Computed values

| Compound | Space group | System | Functional | Remark | Direct multiphonon capture cross-section at 300 K (hole capture at charge 0) [cm²] | Direct multiphonon capture cross-section at 150 K (hole capture at charge 0) [cm²] | Direct multiphonon capture cross-section at 450 K (hole capture at charge 0) [cm²] | Direct multiphonon capture coefficient at 300 K (hole capture at charge 0) [cm³/s] | Activation energy of the capture cross-section near 300 K (hole capture at charge 0) [eV] |
|---|---|---|---|---|---|---|---|---|---|
| monoclinic HfO2 | P21/c, No. 14 | N–H defect pair (N_O–H_i), on the O site with 3 Hf neighbours at a mean 2.08 Å, net spin 1 μB at charge +1 and 0 μB at charge 0 | HSE06 + one-dimensional multiphonon theory | one charge is never the lowest (negative U); the host also self-traps holes; other routes probably dominate; such values missed their lab check badly, and real capture can be far faster | 3.3e-17 | 5.2e-17 | 2.4e-17 | 2.2e-10 | -0.02 |